First-principles data

| formula | system | theory | remark | reaction energy of the ligand uptake step [eV] |
|---|---|---|---|---|
| α-AlF₃(011̄2) carrying one AlF₃ adspecies | reaction Al(CH3)* + F* + CH4(g) → Al(CH3)2* + HF(g) at the added Al atom (originally bonded to 5 F), cell area 1.92 nm² | ωB97M-V//r2SCAN+rVV10 | not checked against measurements | 2.37 |
| a-Al₂O₃ surface, F surface density 7.2 nm⁻² | reaction Al(C2H5)2* + F* + C2H6(g) → Al(C2H5)3* + HF(g) at a top Al atom (originally bonded to 2 O and 2 F), cell area 1.11 nm² | r2SCAN+rVV10 | not checked against measurements; a state may be metastable; one patch of a glass that a learned potential made; the surface is metastable, as it has a lower form | 3.57 |
| a-HfO₂ surface, F surface density 6.7 nm⁻² | reaction Hf* + F* + SiH4(g) → HfH* + SiH3F(g) at a top Hf atom (originally bonded to 5 F and 1 O), cell area 1.19 nm² | rev-vdW-DF2//r2SCAN+rVV10 | not checked against measurements; one patch of a glass that a learned potential made; the surface is metastable, as it has a lower form | 0.90 |
| LaF₃(0001) slab | reaction La* + F* + Hacnac(g) → La(acnac)* + HF(g) (acnac = 4-iminopent-2-en-2-olate) at a top La atom (originally bonded to 9 F), cell area 1.33 nm² | RPBE//r2SCAN+rVV10 | not checked against measurements | 1.10 |